Li2Hg3PbBi4 in P4/mmm, wavelength: 633, thickness: 10 by DFT-PBEsol → a* (CIE 1976 L*a*b*) 1, b* component in CIE L*a*b* color space 2, metric chroma (C*) 2, total solar absorptance of a smooth, flat surface 11 %, visible light transmission (VLT) at 10 nm film thickness 27 %, hyperbolic window width ΔE 0.00 eV
Ho2CdSb4 in P-4m2 by r²SCAN+rVV10 → ρ_calc 8.05 g/cm3, energy above the convex hull of competing phases 61 meV/atom, electronic DOS g(EF) 0.33 per eV per atom
Ca2PbN in Cmcm by DFT-r2SCAN → mean atomic volume 22.4 A^3/atom
Sc2ReC2N in P63/mmc by DFT-r2SCAN → E_f -1.02 eV atom⁻¹